First-principles data

## reaction Ru(dmbd)(CO)3* + O* → Ru(dmbd)(CO)2* + CO2* on Ru(10-15), dmbd: 2,3-dimethylbutadiene
harmonic transition-state theory on optB88-vdW//rev-vdW-DF2 results
remark: the same calculation in rev-vdW-DF2 missed its lab check on barriers; a bond is so stretched that an adsorbate may be little more than its pieces; the barrier may be far too high, as the path may not begin at the reactant's lowest pose; only an estimate, as no saddle converged
log10 of the reverse rate constant in s⁻¹ at 300 °C, per site at unit coverages: 0.6

## loss of one H atom from adsorbed Si2H6 to the Rh(211) surface, leaving SiH3SiH2* and H*, at a chlorine precoverage of 5.6 atoms per nm², surface cell area 1.07 nm²
harmonic transition-state theory on r2SCAN+rVV10//rev-vdW-DF2 results
remark: the same calculation in rev-vdW-DF2 missed its lab check on clean surfaces' barriers; a bond is so stretched that an adsorbate may be little more than its pieces; an adsorbed state may be short-lived; the saddle has no imaginary mode on a rigid slab; the saddle is mainly another motion than the bond's breaking; the slab's lower magnetic state isn't used
log10 of the reverse rate constant in s⁻¹ at 300 °C, per site at unit coverages: -10.3